Simulation summary

PBE0-D3(BJ) on r²SCAN+rVV10 geometries gives one HF molecule in a-SiO2 (1 OH per 6 Si, Si36O75H6 supercell) (lowest-energy site in one cell, centered 2.38 Å from the nearest atom of the pristine glass, shortest contact H–O 1.56 Å) (remark: not checked against measurements; the glass is a bond-switching model) a dissolution energy (referenced to the free gas, negative if favorable) of -0.69 eV. r²SCAN+rVV10 gives one Cl2 molecule in a-C:H (36 at.% H, C96H54) (lowest-energy site in one cell, centered 1.66 Å from the nearest atom of the pristine glass, shortest contact Cl–H 1.93 Å) (remark: not checked against measurements; the glass is a bond-switching model; for the intact gas, which may also react with the glass) a dissolution energy (referenced to the free gas, negative if favorable) of 4.22 eV and a zero-point correction to the dissolution energy of 0.07 eV.